DFT results

formula; space group; case; theory; calculated smallest valence-to-conduction band gap at the same k-point [eV]
In2GaAlO6; P-6m2; +3.6% biaxial strain in (0001), no Poisson relaxation; MS2; 1.837
KLi2BN2; I4/mmm; under biaxial strain of +0.5% in the (110) plane; WC; 4.004